Relaxed structures from a DFT study of W on Ge's site at the 90° Shockley partial in Ge (Fd-3m)

They can include metastable forms and reference structures, such as a clean host or a free molecule. Learned potentials proposed many of the starting structures, and made any amorphous part.

The defect in the dipole's cell (Ge575W, charge +2, net moment 2 μB), relaxed in r2SCAN:
576
Lattice="19.6782 -19.7375 0.0104 21.9969 19.7375 -0.0297 0 0 16.0607" pbc="T T T"
Ge 20.492 -16.853 0.032
Ge 22.778 -16.017 0.024
Ge 15.711 -13.569 0.026
Ge 22.686 -13.554 0.014
Ge 18.035 -12.744 0.023
Ge 24.968 -12.689 0.006
Ge 11.005 -10.292 0.027
Ge 18.01 -10.271 0.013
Ge 13.34 -9.451 0.002
Ge 20.334 -9.453 0.006
Ge 20.373 -6.985 0.002
Ge 15.729 -6.158 0.003
Ge 8.613 -6.143 0.017
Ge 36.311 -3.801 0.031
Ge 8.529 -3.666 0.007
Ge 15.836 -3.688 0.001
Ge 3.828 -2.879 0.035
Ge 18.209 -2.879 -0.006
Ge 31.944 -2.779 0.009
Ge 18.529 -0.425 0.002
Ge 35.853 0.359 0.044
Ge 35.471 2.823 0.027
Ge 7.667 2.918 0.001
Ge 21.157 2.87 -0.009
Ge 14.357 3.017 0.013
Ge 30.614 3.613 0.046
Ge 23.503 3.699 -0.014
Ge 37.794 3.695 0.011
Ge 16.66 3.76 -0.004
Ge 30.642 6.107 0.02
Ge 16.721 6.199 0
Ge 23.614 6.163 -0.008
Ge 32.991 6.941 0.011
Ge 19.027 7 -0.007
Ge 25.954 6.974 -0.006
Ge 25.985 9.445 -0.002
Ge 19.049 9.451 0.001
Ge 14.453 10.249 0.014
Ge 21.352 10.276 -0.005
Ge 28.317 10.261 0.012
Ge 14.414 12.682 0.041
Ge 21.316 12.737 0.002
Ge 28.291 12.741 0.003
Ge 16.703 13.498 0.01
Ge 23.622 13.56 -0.001
Ge 23.52 16.023 0.005
Ge 18.886 16.802 0.019
Ge 38.218 -0.484 0.053
Ge 3.483 -0.414 0.1
Ge 1.117 0.415 0.059
Ge 7.945 0.449 0.083
Ge 13.924 0.639 0.273
W 33.203 -0.607 0.383
Ge 11.603 0.648 1.308
Ge 11.038 3 1.843
Ge 12.197 -6.082 1.949
Ge 12.234 -3.578 1.88
Ge 28.995 -0.47 1.886
Ge 24.364 0.404 1.909
Ge 8.713 7.073 1.934
Ge 17.024 -16.846 2.041
Ge 19.326 -16.016 2.038
Ge 19.222 -13.554 2.027
Ge 26.118 -13.52 1.998
Ge 14.501 -12.785 2.034
Ge 21.528 -12.731 2.018
Ge 14.499 -10.29 2.018
Ge 21.497 -10.269 2.01
Ge 28.376 -10.239 1.971
Ge 16.837 -9.459 2.023
Ge 30.691 -9.481 1.987
Ge 9.837 -9.433 2.034
Ge 23.802 -9.437 2.005
Ge 30.687 -7.058 1.984
Ge 16.875 -6.978 2.022
Ge 23.84 -6.981 1.997
Ge 9.844 -6.924 2.021
Ge 19.22 -6.168 2.011
Ge 26.153 -6.165 1.982
Ge 5.032 -3.687 2.047
Ge 19.335 -3.698 2.013
Ge 26.267 -3.711 1.974
Ge 21.685 -2.874 1.993
Ge 28.587 -2.91 1.987
Ge 14.678 -2.817 1.986
Ge 21.987 -0.417 1.974
Ge 17.492 0.42 2.031
Ge 39.343 0.423 2.026
Ge 31.76 2.667 2.048
Ge 4.256 2.891 2.025
Ge 17.719 2.879 2.008
Ge 24.668 2.86 1.978
Ge 34.162 3.538 2.027
Ge 27.061 3.642 1.969
Ge 20.041 3.7 2
Ge 6.504 3.771 1.985
Ge 13.269 3.895 1.994
Ge 27.13 6.126 1.988
Ge 34.164 6.059 2.014
Ge 20.148 6.161 2.001
Ge 13.295 6.301 2.005
Ge 29.487 6.929 2.04
Ge 15.606 7.031 2.007
Ge 22.467 6.989 1.997
Ge 29.507 9.432 2.019
Ge 15.607 9.461 2.017
Ge 22.503 9.455 2.005
Ge 17.904 10.269 2.01
Ge 24.823 10.278 2.003
Ge 17.865 12.715 2.017
Ge 24.797 12.748 2.01
Ge 20.153 13.546 2.013
Ge 27.117 13.58 2.011
Ge 20.054 16.001 2.025
Ge 22.332 16.845 2.011
Ge 21.998 19.31 2.02
Ge 32.956 -6.206 2.053
Ge 32.907 -3.75 2.073
Ge 35.205 -2.966 2.051
Ge 7.355 -2.826 2.052
Ge 15.177 -0.385 2.084
Ge 31.435 0.148 2.149
Ge 4.66 0.436 2.105
Ge 34.84 -0.512 2.246
Ge 7.075 -0.355 2.207
Ge 11.736 -0.356 3.612
Ge 27.764 0.357 3.845
Ge 11.129 -2.765 3.914
Ge 25.423 -0.424 3.932
Ge 9.884 3.855 3.864
Ge 9.867 6.28 3.918
Ge 20.497 -16.846 4.049
Ge 22.782 -16.011 4.042
Ge 15.735 -13.554 4.037
Ge 22.68 -13.555 4.028
Ge 18.053 -12.734 4.035
Ge 24.971 -12.727 4.016
Ge 11.003 -10.303 4.035
Ge 18.023 -10.267 4.025
Ge 24.935 -10.279 4.009
Ge 20.344 -9.451 4.018
Ge 27.23 -9.463 3.987
Ge 13.331 -9.428 4.017
Ge 20.382 -6.986 4.012
Ge 27.237 -7.033 3.992
Ge 13.349 -6.923 3.991
Ge 29.547 -6.3 3.991
Ge 22.703 -6.159 4.002
Ge 8.682 -6.053 4.039
Ge 15.712 -6.131 4.027
Ge 29.582 -3.895 3.99
Ge 22.822 -3.698 3.993
Ge 15.791 -3.649 4.032
Ge 8.669 -3.531 4.032
Ge 3.801 -2.883 4.045
Ge 18.186 -2.865 4.02
Ge 25.149 -2.878 3.974
Ge 1.128 0.424 4.042
Ge 20.88 0.412 4.013
Ge 28.188 2.795 4
Ge 14.291 2.907 3.978
Ge 21.17 2.869 4.001
Ge 35.509 2.885 4.029
Ge 7.615 3.021 4.019
Ge 16.604 3.707 4.01
Ge 23.518 3.695 3.984
Ge 37.828 3.72 4.019
Ge 16.698 6.162 4.012
Ge 23.626 6.165 3.998
Ge 32.994 6.924 4.021
Ge 19.008 6.976 4.007
Ge 25.968 6.978 3.99
Ge 12.158 7.074 4.007
Ge 19.039 9.431 4.012
Ge 12.149 9.496 4.007
Ge 26.004 9.461 4.003
Ge 14.457 10.27 4.018
Ge 21.343 10.264 4.013
Ge 28.34 10.299 4.015
Ge 14.432 12.704 4.032
Ge 21.309 12.725 4.02
Ge 28.338 12.796 4.013
Ge 16.722 13.519 4.031
Ge 23.611 13.553 4.015
Ge 23.503 16.016 4.019
Ge 18.908 16.836 4.036
Ge 36.334 -3.773 4.061
Ge 3.46 -0.418 4.053
Ge 18.507 -0.41 4.076
Ge 38.313 -0.432 4.056
Ge 14.032 0.444 4.063
Ge 35.999 0.454 4.113
Ge 30.637 3.514 4.085
Ge 30.655 6.041 4.054
Ge 31.81 -2.993 4.152
Ge 8.036 0.631 4.31
Ge 31.303 -0.62 4.605
Ge 10.35 0.637 5.346
Ge 28.985 -0.63 5.695
Ge 10.917 2.98 5.872
Ge 19.219 -13.556 6.048
Ge 26.114 -13.508 6.04
Ge 14.548 -12.735 6.044
Ge 21.525 -12.737 6.039
Ge 14.523 -10.257 6.023
Ge 21.489 -10.275 6.03
Ge 28.381 -10.256 5.991
Ge 23.794 -9.452 6.016
Ge 30.683 -9.459 6.024
Ge 9.835 -9.443 6.042
Ge 16.856 -9.443 6.03
Ge 16.89 -6.973 6.023
Ge 23.82 -7 6.013
Ge 30.68 -7.037 6.023
Ge 9.842 -6.937 6.041
Ge 19.232 -6.165 6.018
Ge 26.127 -6.195 5.998
Ge 12.191 -6.09 6.015
Ge 26.201 -3.754 5.993
Ge 5.015 -3.703 6.042
Ge 19.351 -3.701 6.014
Ge 12.22 -3.587 5.989
Ge 28.505 -3.002 5.968
Ge 21.7 -2.873 6.001
Ge 35.181 -2.925 6.047
Ge 7.318 -2.817 6.03
Ge 22.01 -0.419 6.003
Ge 24.352 0.416 5.959
Ge 4.257 2.903 6.042
Ge 17.706 2.87 6.018
Ge 24.648 2.872 5.996
Ge 13.228 3.741 5.994
Ge 20.037 3.689 6.005
Ge 27.021 3.677 5.982
Ge 6.513 3.792 6.049
Ge 27.116 6.149 6.003
Ge 13.263 6.188 5.999
Ge 20.147 6.154 6.012
Ge 34.224 6.152 6.031
Ge 29.472 6.946 6.026
Ge 8.727 7.047 5.954
Ge 15.569 6.993 6.014
Ge 22.469 6.979 6.006
Ge 15.588 9.439 6.023
Ge 22.503 9.445 6.016
Ge 29.501 9.442 6.02
Ge 17.896 10.241 6.018
Ge 24.823 10.266 6.012
Ge 17.871 12.687 6.023
Ge 24.792 12.736 6.018
Ge 20.154 13.546 6.028
Ge 27.108 13.567 6.018
Ge 20.064 16.007 6.04
Ge 22.346 16.849 6.035
Ge 22.072 19.322 6.049
Ge 17.02 -16.848 6.069
Ge 19.323 -16.019 6.06
Ge 32.982 -6.263 6.067
Ge 32.957 -3.842 6.111
Ge 14.634 -2.817 6.065
Ge 34.931 -0.451 6.075
Ge 6.79 -0.38 6.142
Ge 4.481 0.432 6.093
Ge 17.323 0.424 6.085
Ge 39.416 0.43 6.056
Ge 31.991 2.786 6.111
Ge 34.305 3.677 6.059
Ge 14.896 -0.349 6.2
Ge 32.628 0.372 6.392
Ge 10.218 -0.39 7.627
Ge 27.945 0.346 7.78
Ge 10.852 -2.802 7.922
Ge 25.526 -0.428 7.919
Ge 9.885 3.839 7.913
Ge 22.685 -13.554 8.048
Ge 24.967 -12.693 8.039
Ge 18.015 -10.265 8.045
Ge 24.942 -10.247 8.029
Ge 13.34 -9.451 8.032
Ge 20.337 -9.449 8.037
Ge 27.244 -9.432 7.999
Ge 13.376 -6.963 8.006
Ge 20.373 -6.983 8.033
Ge 27.267 -6.99 8.008
Ge 15.73 -6.158 8.033
Ge 22.697 -6.161 8.021
Ge 29.574 -6.192 8.025
Ge 8.612 -6.142 8.046
Ge 36.325 -3.8 8.027
Ge 8.527 -3.665 8.038
Ge 15.837 -3.688 8.031
Ge 22.813 -3.696 8.017
Ge 29.608 -3.745 8.022
Ge 18.211 -2.88 8.022
Ge 25.145 -2.875 7.998
Ge 18.533 -0.425 8.026
Ge 20.871 0.412 7.994
Ge 28.206 2.813 7.958
Ge 7.665 2.919 8.033
Ge 21.158 2.869 8.016
Ge 14.356 3.016 8.04
Ge 30.614 3.592 8.031
Ge 23.503 3.696 8.004
Ge 16.659 3.761 8.022
Ge 30.645 6.094 8.028
Ge 16.72 6.2 8.022
Ge 23.614 6.161 8.016
Ge 9.859 6.262 7.963
Ge 32.991 6.941 8.031
Ge 12.16 7.034 8.002
Ge 19.029 6.996 8.02
Ge 25.953 6.972 8.012
Ge 19.052 9.445 8.026
Ge 25.985 9.444 8.023
Ge 12.155 9.456 8.004
Ge 14.458 10.246 8.038
Ge 21.355 10.274 8.025
Ge 28.316 10.262 8.028
Ge 21.32 12.735 8.034
Ge 28.29 12.742 8.027
Ge 16.722 13.499 8.022
Ge 23.624 13.56 8.031
Ge 23.525 16.024 8.041
Ge 18.896 16.831 8.04
Ge 20.495 -16.85 8.074
Ge 22.78 -16.017 8.061
Ge 15.725 -13.56 8.059
Ge 18.044 -12.735 8.056
Ge 11.004 -10.291 8.054
Ge 3.831 -2.877 8.07
Ge 38.333 -0.437 8.057
Ge 1.131 0.418 8.129
Ge 7.939 0.449 8.117
Ge 36.03 0.384 8.06
Ge 35.514 2.824 8.07
Ge 37.817 3.71 8.056
Ge 14.433 12.678 8.064
Ge 31.919 -2.994 8.151
Ge 3.491 -0.412 8.152
Ge 13.925 0.638 8.302
Ge 32.474 -0.651 8.668
Ge 11.603 0.646 9.336
Ge 34.735 -0.648 9.846
Ge 12.235 -3.577 9.909
Ge 28.772 -0.442 9.924
Ge 24.345 0.406 9.935
Ge 11.039 2.998 9.872
Ge 26.116 -13.526 10.031
Ge 14.494 -10.297 10.049
Ge 21.493 -10.273 10.042
Ge 28.37 -10.25 10.003
Ge 30.686 -9.5 10.019
Ge 23.797 -9.44 10.037
Ge 30.676 -7.081 10.017
Ge 23.83 -6.984 10.03
Ge 9.844 -6.922 10.049
Ge 19.217 -6.17 10.042
Ge 26.14 -6.168 10.015
Ge 12.198 -6.081 9.979
Ge 19.331 -3.7 10.043
Ge 26.239 -3.712 10.012
Ge 21.68 -2.876 10.022
Ge 28.551 -2.909 10.039
Ge 14.681 -2.816 10.016
Ge 21.975 -0.418 10.002
Ge 17.721 2.88 10.036
Ge 24.655 2.862 10.002
Ge 20.044 3.699 10.028
Ge 27.041 3.652 9.986
Ge 6.504 3.767 10.019
Ge 13.27 3.892 10.022
Ge 27.124 6.135 10.011
Ge 34.148 6.054 10.038
Ge 20.149 6.16 10.031
Ge 13.296 6.297 10.033
Ge 29.478 6.944 10.042
Ge 15.609 7.022 10.033
Ge 22.47 6.986 10.026
Ge 8.711 7.064 9.966
Ge 15.613 9.449 10.04
Ge 29.502 9.441 10.035
Ge 22.504 9.452 10.035
Ge 17.908 10.262 10.033
Ge 24.824 10.275 10.032
Ge 17.871 12.706 10.035
Ge 24.797 12.745 10.041
Ge 20.154 13.549 10.042
Ge 27.118 13.576 10.041
Ge 20.05 16.006 10.045
Ge 22.33 16.845 10.046
Ge 17.02 -16.86 10.088
Ge 19.32 -16.021 10.079
Ge 19.217 -13.559 10.062
Ge 14.491 -12.795 10.063
Ge 21.523 -12.735 10.052
Ge 16.832 -9.464 10.054
Ge 9.835 -9.431 10.061
Ge 16.872 -6.982 10.053
Ge 32.968 -6.301 10.106
Ge 5.032 -3.69 10.081
Ge 35.214 -3.035 10.051
Ge 7.355 -2.828 10.086
Ge 15.182 -0.384 10.112
Ge 17.499 0.42 10.058
Ge 39.314 0.408 10.109
Ge 31.688 2.777 10.109
Ge 4.256 2.888 10.062
Ge 34.151 3.529 10.053
Ge 21.98 19.307 10.088
Ge 32.952 -3.881 10.153
Ge 7.075 -0.357 10.246
Ge 4.659 0.434 10.154
Ge 31.056 0.374 10.336
Ge 11.741 -0.357 11.64
Ge 11.131 -2.765 11.945
Ge 27.659 0.392 11.919
Ge 9.886 3.849 11.894
Ge 9.866 6.273 11.949
Ge 24.968 -12.73 12.048
Ge 24.931 -10.282 12.04
Ge 20.331 -9.465 12.049
Ge 27.226 -9.466 12.018
Ge 13.328 -9.427 12.046
Ge 20.371 -6.998 12.044
Ge 27.232 -7.035 12.022
Ge 13.349 -6.922 12.021
Ge 29.543 -6.305 12.02
Ge 22.692 -6.167 12.035
Ge 29.578 -3.895 12.025
Ge 22.804 -3.706 12.028
Ge 25.125 -2.882 12.013
Ge 25.35 -0.422 11.986
Ge 35.608 0.317 12.016
Ge 28.139 2.828 12.034
Ge 14.293 2.906 12.008
Ge 21.17 2.87 12.034
Ge 16.607 3.706 12.04
Ge 23.517 3.694 12.018
Ge 37.77 3.664 12.05
Ge 16.699 6.161 12.043
Ge 23.626 6.165 12.03
Ge 32.983 6.93 12.048
Ge 19.009 6.978 12.038
Ge 25.968 6.979 12.023
Ge 12.157 7.062 12.037
Ge 19.037 9.434 12.044
Ge 12.148 9.48 12.037
Ge 26.004 9.46 12.035
Ge 21.342 10.263 12.043
Ge 28.341 10.296 12.043
Ge 21.305 12.725 12.05
Ge 28.339 12.793 12.043
Ge 23.608 13.55 12.048
Ge 20.494 -16.854 12.086
Ge 22.778 -16.015 12.076
Ge 15.7 -13.597 12.068
Ge 22.677 -13.559 12.06
Ge 18.025 -12.761 12.065
Ge 11.001 -10.298 12.065
Ge 18.008 -10.288 12.057
Ge 8.683 -6.055 12.069
Ge 15.711 -6.131 12.058
Ge 36.341 -3.814 12.064
Ge 15.791 -3.648 12.063
Ge 8.671 -3.533 12.063
Ge 3.797 -2.889 12.08
Ge 18.186 -2.864 12.052
Ge 38.077 -0.458 12.06
Ge 3.447 -0.425 12.1
Ge 18.509 -0.409 12.109
Ge 1.106 0.416 12.099
Ge 14.037 0.444 12.092
Ge 20.883 0.412 12.05
Ge 35.433 2.807 12.057
Ge 7.617 3.016 12.051
Ge 30.556 3.629 12.111
Ge 30.621 6.116 12.081
Ge 14.466 10.221 12.053
Ge 14.448 12.639 12.075
Ge 16.721 13.487 12.05
Ge 23.497 16.012 12.052
Ge 18.891 16.838 12.053
Ge 31.822 -3.024 12.174
Ge 8.045 0.628 12.342
Ge 31.235 -0.651 12.583
Ge 10.357 0.636 13.377
Ge 28.925 -0.641 13.712
Ge 10.92 2.979 13.903
Ge 28.375 -10.265 14.02
Ge 23.787 -9.459 14.046
Ge 30.67 -7.061 14.048
Ge 23.815 -7.007 14.044
Ge 19.227 -6.17 14.05
Ge 26.121 -6.201 14.029
Ge 12.191 -6.09 14.045
Ge 26.188 -3.762 14.024
Ge 19.345 -3.704 14.047
Ge 12.222 -3.587 14.019
Ge 28.492 -3.018 14.004
Ge 21.693 -2.875 14.039
Ge 24.337 0.418 14.029
Ge 24.64 2.875 14.038
Ge 13.231 3.739 14.025
Ge 20.038 3.691 14.039
Ge 27.009 3.686 14.039
Ge 13.264 6.185 14.032
Ge 20.146 6.157 14.045
Ge 27.111 6.157 14.044
Ge 8.724 7.04 13.983
Ge 22.47 6.979 14.039
Ge 22.502 9.445 14.047
Ge 24.824 10.263 14.045
Ge 24.792 12.733 14.049
Ge 27.11 13.56 14.05
Ge 16.986 -16.873 14.092
Ge 19.297 -16.039 14.087
Ge 19.203 -13.574 14.076
Ge 26.113 -13.512 14.069
Ge 14.527 -12.751 14.071
Ge 21.512 -12.748 14.068
Ge 14.513 -10.268 14.052
Ge 21.482 -10.286 14.06
Ge 16.847 -9.453 14.06
Ge 30.676 -9.478 14.051
Ge 9.835 -9.442 14.076
Ge 16.885 -6.979 14.054
Ge 9.844 -6.937 14.072
Ge 32.971 -6.313 14.08
Ge 32.939 -3.906 14.143
Ge 5.016 -3.709 14.072
Ge 35.184 -3.034 14.066
Ge 7.319 -2.821 14.06
Ge 14.635 -2.815 14.096
Ge 22 -0.42 14.052
Ge 4.493 0.43 14.12
Ge 17.324 0.425 14.119
Ge 39.249 0.39 14.064
Ge 4.26 2.899 14.071
Ge 17.707 2.872 14.052
Ge 31.879 2.892 14.102
Ge 34.25 3.656 14.074
Ge 6.514 3.789 14.079
Ge 34.199 6.139 14.062
Ge 15.573 6.983 14.052
Ge 29.461 6.968 14.078
Ge 15.59 9.425 14.068
Ge 29.496 9.455 14.061
Ge 17.891 10.244 14.055
Ge 17.859 12.692 14.064
Ge 20.143 13.546 14.058
Ge 20.047 16.007 14.06
Ge 22.329 16.847 14.064
Ge 21.973 19.311 14.073
Ge 34.702 -0.612 14.156
Ge 6.798 -0.384 14.171
Ge 14.897 -0.347 14.231
Ge 32.194 0.473 14.483
Ge 10.223 -0.391 15.657
Ge 28.004 0.329 15.855
Ge 9.886 3.839 15.943
Ge 27.252 -9.421 16.026
Ge 13.376 -6.963 16.036
Ge 27.284 -6.975 16.033
Ge 29.596 -6.168 16.045
Ge 29.673 -3.715 16.03
Ge 25.151 -2.873 16.034
Ge 10.853 -2.803 15.952
Ge 25.561 -0.428 15.967
Ge 20.864 0.414 16.037
Ge 28.218 2.807 15.999
Ge 9.859 6.262 15.993
Ge 12.16 7.033 16.033
Ge 12.152 9.455 16.035
Ge 24.947 -10.241 16.057
Ge 22.699 -6.162 16.052
Ge 22.817 -3.696 16.05
